Calculated properties

Compound	Space group	Case	Method	Remark	Electron affinity [eV]	measured
CaCoF4	#88	(101)-oriented surface, 9.4 Å thick layer	PBEsol+U	-	2.03	-
Na2CdGeO4	#82	(100)-oriented surface, 12.8 Å thick layer	DFT-PBEsol	-	4.33	-
PbClI	#129	(100)-oriented surface, 9.5 Å thick layer	DFT-r2SCAN	-	3.81	-
Cs2TlSb	Imm2	(100) surface, 11.5 Å film	HISS+SOC	-	1.74	-
Y2CI2	#166	isolated sheet, 2 layers thick	rSCAN	-	4.58	-
AcCN2F	P21/m	(010) surface, 10.3 Å film	HISS	-	0.89	-
Cu2CdSiS2Te2	#42	(110)-oriented surface, 5.8 Å thick layer	DFT-HSE06	-	4.22	-
K3CrH6	#225	(110)-oriented surface, 8.9 Å thick layer	DFT-PBEsol	-	2.05	-
HgZnSeTe	Pmn21	(100) surface, 4.3 Å film	DFT-r2SCAN	-	3.62	-
MgCdZnSe3	Imm2	(010) surface, 4.2 Å film	SCAN+rVV10	-	3.57	-
NaAlI4 (sodium tetraiodoaluminate)	#82	(100)-oriented surface, 7.1 Å thick layer	r2SCAN+rVV10	-	2.20	-
LiNbO3-type magnesium metatitanate	#161	(11-20)-oriented surface, 5.1 Å thick layer	DFT (LDA)	-	3.61	-
dreyerite (bismuth orthovanadate)	-	(100)-oriented surface, 3.7 Å thick layer	SG4	-	3.91	-
AcZn2VN4	#121	(100)-oriented surface, 8.0 Å thick layer	BEEF-vdW	-	4.72	-
W2S3Te	-	sheet	mBEEF	doubtful	4.58	-
SrTcO3	C2/m	(110) surface, 10.4 Å film	DFT-PBEsol	-	3.19	-
Sn4TeS7	#156	isolated sheet, 2 layers thick	HSE06+D3	doubtful	5.43	-
Sn3Se4	C2/m	(001) surface, 6.2 Å film	vdW-DF2	-	4.30	-
SrYSe2F	#129	(100)-oriented surface, 8.1 Å thick layer	DFT-HSE06	-	3.44	-
BaAgInP2	#12	(001)-oriented surface, 9.1 Å thick layer	vdW-DF-C09	-	2.30	-
scheelite-type RbO4I	-	(001)-oriented surface, 12.9 Å thick layer	DFT-PBEsol	-	5.17	-
MgAg2SiTe4	#121	(100)-oriented surface, 12.6 Å thick layer	DFT-r2SCAN	-	4.80	-
InNbO4	P2/c	(010) surface, 17.4 Å film	SCAN+rVV10	-	3.53	-
InS (indium monosulfide)	#166	isolated sheet, 2 layers thick	DFT (LDA)	-	5.11	-
Mo3S2SeTe3	Cm	sheet, 1 layer	r2SCAN+rVV10	doubtful	4.24	-
CdSn3Se4	#123	(110)-oriented surface, 5.9 Å thick layer	BLYP	-	3.39	-
pyrite-type iron ditelluride	-	(001)-oriented surface, 12.4 Å thick layer	DFT-r2SCAN	-	4.44	-
wurtzite cadmium selenide	#186	(10-10)-oriented surface, 7.5 Å thick layer	vdW-DF2	-	4.60	CdSe (wurtzite, P63mc): electron affinity 4.95 eV (300 K)
LiScSi2O6 clinopyroxene	#15	(001)-oriented surface, 10.1 Å thick layer	HISS	-	1.93	-
In2Te3 (diindium tritelluride)	#1	isolated sheet, layer count 1	DFT (LDA)	-	4.61	-
Sn5S6	#12	(110)-oriented surface, 11.8 Å thick layer	HISS	doubtful: the cells may differ in a second way, such as a distortion that only some of them made, so their differences needn't come from the stated change	4.09	-
In2HfCl2Br4	#12	(001)-oriented surface, 17.9 Å thick layer	vdW-DF-cx	-	3.69	-